First-principles data

DFT (r2SCAN) gives grain boundary diffusion of In along the Σ5 (210)[001] symmetric tilt grain boundary in fcc Ir (remark: this method missed its lab check) a sum of migration energy along [001] and any defect formation energy of 3.04 eV, a sum of migration energy along [1-20] and any defect formation energy of 3.30 eV, a minimum activation energy over directions, referenced to bulk diffusion of -0.90 eV and an activation energy in the easiest direction minus the bulk value, plus the segregation energy of -2.02 eV.
DD-PBE0 on HSE06 geometries predicts that Ag on Zn's site next to Si on Zn's site in wurtzite ZnO (P63mc) (charge +2, spin 1/2, about C1 symmetry, nucleus: Zn with 4 O at 1.96 to 1.98 Å, 3.1 Å from the atom with the most spin) (remark: the isotropic part lacks core polarization) has an a_iso(⁶⁷Zn) of -6.77 MHz and a ⁶⁷Zn anisotropic hyperfine constant b (A∥ = a + 2b) of -1.26 MHz.
rev-vdW-DF2//r2SCAN+rVV10 gives Si2Cl6 on the Ge(100)-(2×1):H surface, one H on every dimer atom (adsorbed without dissociation, 0.78/nm²) (remark: not checked against measurements) a ΔE_ads (negative means binding) of -0.44 eV.
r2SCAN+rVV10 predicts that an intact Si-O bond near the HfO2/SiO2/Si(110) interface (1.0 Å into the amorphous SiO2 from interface 1, the upper (110) face of Si against SiO2, total charge 0, reaction: among the atoms of Si-O + HF, a step that breaks O-H and F-H and forms O-H, Si-F, O-Hf and Si-F) (remark: one path at one site in one model; a more direct path may be much lower; not checked against measurements) has a forward reaction barrier of 0.88 eV and an energy of the transition state relative to the final state of 0.44 eV.
DFT (r2SCAN) predicts that a Ga atom (bonded to 5 O; 2.38 Å from the defect) at interstitial H (charge -1; as a hydroxyl; nearest metals Zn at 2.4 Å, Ga at 2.4 Å, Ga at 2.5 Å, Ga at 2.7 Å and In at 2.9 Å) in non-crystalline In–Ga–Zn oxide with [In]:[Ga]:[Zn] = 3:2:1 (remark: such values missed their lab check; a learned potential made the glass; metals trap two of the electrons, and in HSE06 such forms are almost never as stable as charge +1; includes a lasting rearrangement of the glass; the sign means little, as η is near 1) has a ⁷¹Ga QCC (C_Q) of -21.0 MHz and a ηQ of 0.96.
LC-ωPBE-D3(BJ)/SMD//B3LYP-D4 predicts that Si–N bond rupture upon H3PO4 attack on the silicon nitride model compound Si(NH2)2(OH)-NHSiH3 in aqueous media (1 further explicit water, etchant at 1 mol/L, associative path) (remark: this method missed its lab check; the change with temperature is unreliable; probably overstates the barrier, as another protonated group would leave first; ωB97M-V's Si-N barriers are far below those from measured etch rates) has a log10 of the reaction rate per bond in 1/s from the Eyring equation at 80 °C with 1 M etchant of 7.3 and a log10 of the reaction rate per bond in 1/s from the Eyring equation at 160 °C with 1 M etchant of 8.3.
HSE06 ΔSCF on r2SCAN+rVV10 geometries gives a surface Hf atom (bonded to 6 O, and to O of the adsorbate; 0.9 Å below the adsorbate-free surface's top heavy atom; one of 2 alike) beside intact adsorbed CoCp(CO)2 on bare (-111) surface of monoclinic HfO2 (surface coverage 0.76 nm⁻²) (remark: its lab check passed, but had no case like this; less sure, as electrons probably drifted into a level that the hole pulls down; less sure for a transition metal in a compound) a XPS chemical shift of Hf 4f7/2 from the substrate component of 0.07 eV.
DFT (r2SCAN) gives Ag at the Ir(111)‖3C-SiC(111) coincidence interface, SiC being Si-terminated (most stable site, solute coverage 1 atom per 0.77 nm², 4:3 coincidence cell, 30° rotation, SiC strained 1.9% and 1.9%) (remark: an idealized interface, with no sites tried inside the SiC) a nearest Ir neighbor distance of the Ag solute of 2.70 Å, a nearest C neighbor distance of the Ag solute of 2.71 Å, a nearest Si neighbor distance of the Ag solute of 2.87 Å, a q_Bader of the Ag solute of 0.19 e, an on-site moment of the Ag solute by Hirshfeld population analysis of 0.00 μB and a Voronoi cell volume of the Ag solute of 15.3 Å³.
PBE0-D3(BJ)//ωB97X-D3(BJ) gives gaseous AsH(NEtMe)2 (name: bis(ethylmethylamino)arsine) (remark: not checked against measurements) a vertical IE of 7.39 eV and an adiabatic ionization energy (AIE) of 7.07 eV.
r2SCAN on HSE06 geometries gives Sc on Al's site next to interstitial N in wurtzite AlN (P63mc) (charge 0, spin 1/2, about Cs symmetry, nucleus: N with 4 Al at 1.87 to 1.90 Å, 2.74 Å from the atom with the most spin, mean of 2 alike) (remark: the sign means little, as η is near 1) a ¹⁴N quadrupole coupling constant e²qQ/h of 0.29 MHz.
HSE06 on r2SCAN geometries predicts that an O atom (bonded to 1 Ga and 3 Zn at 1.91 to 2.06 Å) in amorphous GaZnO_x (Ga/Zn = 1/2) (defect-free quenched configuration #6) (remark: such values missed their lab check; a learned potential made the glass; the sign means little, as η is near 1) has a C_Q (e²qQ/h) of ¹⁷O of -1.68 MHz.
binary-encounter-Bethe (BEB) theory on Hartree-Fock orbitals with an ωB97M-V threshold predicts that gaseous GaMe2Ph (name: dimethyl(phenyl)gallium) (remark: this method missed its lab check) has a peak total electron-impact ionisation cross-section of 21.4 Å².
DFT (r2SCAN) predicts that an O atom (neighbours Ga at 1.83 Å (which has 4 O), Ga at 1.92 Å (4 O), Ga at 1.98 Å (5 O); 1.82 Å from the defect) at an O vacancy (charge +2; the missing O was bonded to 3 Ga; nearest metals Ga at 2.0 Å, Ga at 2.2 Å, Ga at 2.6 Å, Ga at 3.1 Å and Ga at 3.4 Å) in Ga2O3 with an amorphous structure (remark: such values missed their lab check; a learned potential made the glass) has a C_Q (e²qQ/h) of ¹⁷O of 6.49 MHz and a ηQ of 0.13.
r2SCAN+rVV10//rev-vdW-DF2 gives the reaction Ru(dmbd)(CO)3* → Ru(CH3C(CH)C(CH2)CH3)(CO)3* + H* on Ru(10-15) precovered with 11.8 H per nm² (1.69 nm² cell, dmbd: 2,3-dimethylbutadiene) (remark: the same calculation in rev-vdW-DF2 missed its lab check on clean surfaces' barriers; an adsorbed state may be short-lived; it may split as it lands) a barrier height from the adsorbed reactant to the transition state of 0.88 eV.
transition-state theory on r2SCAN+rVV10 with PBEsol's prefactor gives an individual Ti atom on the (110) surface of V (remark: this method missed its lab check on barriers; the slab's magnetism may be an artefact; only a scale, as the barrier is under 3 kT) an adatom hop rate per path along the easy diffusion direction at 25 °C of 2.6e+11 s⁻¹, an adatom hop rate per path along the easy diffusion direction at 100 °C of 4.5e+11 s⁻¹, an adatom hop rate per path along the easy diffusion direction at 250 °C of 8.2e+11 s⁻¹ and an adatom hop rate per path along the easy diffusion direction at 400 °C of 1.2e+12 s⁻¹.
r2SCAN+rVV10//rev-vdW-DF2 gives splitting of Co(CO)2(NO)* into Co(CO)2* + NO* on the mixed cobalt/silicon-terminated CoSi2(110) surface (remark: the same calculation in rev-vdW-DF2 missed its lab check) a barrier height from the adsorbed reactant to the transition state of 0.72 eV.
HSE06 on r2SCAN geometries gives a Zn atom (bonded to 4 O; 3.96 Å from the defect) at an O vacancy (charge 0; the missing O was bonded to 1 Ga and 3 Zn; nearest metals Zn at 1.6 Å, Ga at 1.6 Å, Zn at 2.4 Å, Zn at 2.4 Å and Ga at 3.2 Å) in amorphous GaZnO_x (Ga/Zn = 1/5) (remark: such values missed their lab check; a learned potential made the glass) a C_Q(⁶⁷Zn) of -14.0 MHz.
LAK on r2SCAN geometries predicts that an O atom (bonded to 1 In and 3 Zn; 3.00 Å from the defect) at interstitial H (charge -1; as H on metal; nearest metals Zn at 1.6 Å, Zn at 1.6 Å, Zn at 2.6 Å, Zn at 2.7 Å and Zn at 2.9 Å) in amorphous InZnO_x (In/Zn = 1/5) (remark: such values missed their lab check; a learned potential made the glass; the structure isn't a minimum in HSE06; usually not the lowest form at this charge; includes a lasting rearrangement of the glass; the sign means little, as η is near 1) has a C_Q (e²qQ/h) of ¹⁷O of -0.83 MHz.
RPBE//r2SCAN+rVV10 predicts that the reaction ZrCl4 → ZrCl3* + Cl* (dissociative adsorption) on bare β-Si3N4(0001) (simulation cell of area 1.50 nm²) (remark: not checked against measurements; other bonds change too) has a ΔE_rxn (separated reactants → product) of -3.58 eV.
r2SCAN on r2SCAN+rVV10 geometries gives the reaction Zn-O + HBr → Zn-Br + H-O of one molecule with one Zn-O bond in amorphous-phase InGaZnO4 (site: one bond selected for low TS energy, length: 2.05 Å, attacked Zn neighbours: 4 O, leaving O neighbours: 2 Ga + 2 Zn, angles to the bond at O: 99°, 113°, 126°) (remark: the same calculation in r2SCAN+rVV10 missed its lab check on reaction energies; a learned potential made the glass; other bonds change too; the search is unsure in glasses with a metal; the molecule falls apart with no barrier) an E(product) − E(empty glass) − E(free molecule) of 0.28 eV.
r2SCAN on r2SCAN+rVV10 geometries predicts that a C atom (bonded to 3 H and C; one of 6 alike) of intact adsorbed In(acac)3 on hydroxylated α-Al2O3(0001) termination with 15.3 μ-OH/nm² (surface coverage 0.73 nm⁻²) has a ground-state Bader charge of C of -0.01 e, a Bader charge on core-ionised C, counting the hole's positive charge of -1.12 e, a screening electrons gained by the adsorbate with the core hole (Bader count, which overstates charge transfer) of 0.08 and a full span of initial-state C 1s XPS shifts within the set of like atoms (highest − lowest) of 0.28 eV.
DFT (r2SCAN) gives an O vacancy with 2 La substituting for 2 neighboring Hf near the a-HfO2/a-SiO2 interface (a-HfO2 side of interface 1, d = 1.2 Å) (remark: one site in one model; a nearby site is lower; a lower state of another sort isn't counted; a lower structure may be missing; not checked against measurements) a passivation reaction energy (negative if exothermic) exchanging atoms with double hcp La and hcp Hf (Fermi level at mid-gap of amorphous HfO2) of -1.79 eV.
DFT (r2SCAN) predicts that Si-substituted InSb (F-43m, 3.12% Si occupancy on the Sb site, 4.5×10²⁰ cm⁻³) (regular array of uncharged dopant atoms, r2SCAN+rVV10-optimized cell of the undoped host, spin-orbit effects omitted) (remark: the same calculation in HSE06 missed its lab check) has a shift of the absorption onset to higher energy on adding as many holes to the rigid bands of the undoped host of 0.404 eV, a rigid-band m*_opt of the dopant-free host at matched hole concentration of 0.375 m₀ and a bare plasma energy for the same number of holes in the rigid bands of the undoped host of 1.29 eV.
rev-vdW-DF2//r2SCAN+rVV10 predicts that the removal of one surface atom as SiI(g) on bare 2×2-reconstructed Si(111) containing adatoms and rest atoms, following iodine adsorption to 2.6 × 10¹⁴ cm⁻² (cell area 1.53 nm²) (remark: not checked against measurements; a rebuilt layer, which a real surface needn't reach; an upper bound) has a lowest removal energy found among the sites, with any ligands supplied by the surface of 4.63 eV.
rev-vdW-DF2 predicts that the reaction Rh(EtCp)(chd)* → Rh(cyclo[CH2CHCHCHCHCH])(EtCp)* + H* on Rh(111) precovered with 5.7 NH per nm² (1.57 nm² cell, chd: 1,3-cyclohexadiene) (remark: this method missed its lab check on clean surfaces' barriers; it binds differently on the clean surface) has an ETS(covered) − ETS(clean), both relative to the gas phase of 1.04 eV.
hybrid DFT (HSE06) gives the point defect Ni_i in c-indium oxide (q = +4) a Ni-O bond length (6 nearest O atoms) of 1.89 Å and a Ni–O stretching force constant for the 6 nearest O neighbors of 8.0 eV/Å².
DFT (r2SCAN) gives an In atom (neighbours O at 2.02, 2.06, 2.11, 2.25 and 2.27 Å; nearest metal Zn at 3.14 Å; 2.31 Å from the defect) at an O vacancy (charge +2; the missing O was bonded to 2 In and 2 Zn; nearest metals Zn at 1.7 Å, In at 2.2 Å, In at 2.3 Å, Zn at 2.9 Å and Zn at 3.2 Å) in amorphous InZnO_x (In/Zn = 1/2) (remark: not checked against measurements; a learned potential made the glass; without the cell's charged background, about 0.2 eV higher per unit of positive charge; with the core hole its sign may differ) an initial-state chemical shift of the In 1s binding energy from its mean in the defect-free film of -0.06 eV and an In 1s BE shift (initial state only, same atom, defective minus pristine) of 0.29 eV.
DFT (r2SCAN) gives F-43m AlSb with [Mg_Al] = 1.1×10²¹ cm⁻³ (6.25% of Al sites) (neutral dopants in a periodic supercell, undoped r2SCAN+rVV10 lattice parameters) (remark: not checked against measurements) a Δ(EV − EF) due to SOC for the undoped host with rigid bands at the same hole concentration p of 0.159 eV.
harmonic transition-state theory on r2SCAN+rVV10//rev-vdW-DF2 gives Ta(CH3O)2* + NH2* formation from Ta(CH3O)2(NH2)* on the (10-11) plane of ε-TaN with a terminating N layer (remark: the same calculation in rev-vdW-DF2 missed its lab check on barriers) a log₁₀ of the forward rate constant kf (s⁻¹) at 200 °C of 6.9, a log₁₀ of the forward rate constant kf (s⁻¹) at 300 °C of 8.2, a log₁₀ of the forward rate constant kf (s⁻¹) at 400 °C of 9.1 and a log10 kb (s⁻¹ per site, unit coverages) at 300 °C of 3.3.
RPBE gives Zr diffusion along the Σ11 (113)[1-10] symmetric tilt grain boundary in fcc Al (remark: the same calculation in r2SCAN missed its lab check) a segregation energy from the energetically most favorable site in bulk aluminum (negative if exothermic) of -0.33 eV.
ωB97M-V/SMD//B3LYP-D4 gives the second intermediate formed during Si–N scission of the Si3N4 model cluster Si(NH2)(OH)2-NH2 by H2PO4⁻ in water (3 further explicit waters, etchant at 1 mol/L, associative path; at this point: adduct) a Wiberg bond index of the Si–N bond to the leaving group of 0.40, an IAO-derived charge of the silicon center of 1.81 e and an intrinsic atomic orbital (IAO) charge of the departing nitrogen of -0.77 e.
rev-vdW-DF2//r2SCAN+rVV10 gives the reaction Al(CH3)2* → AlCH3* + CH3* (decomposition of an adsorbed fragment; the group's CH3 moves to a surface Ga atom that is bonded to its site, and its Al atom bonds to a surface P atom that is two bonds from its site) at two bonded surface atoms (Ga-CH3 and P-Al(CH3)2) on otherwise clean GaP(110) (1.25 nm² cell) (remark: r2SCAN+rVV10 missed its lab check on barriers; the surface rearranged as it relaxed) an activation energy measured from the first image of the path of 0.39 eV and a barrier ΔE‡ to the back reaction of 0.18 eV.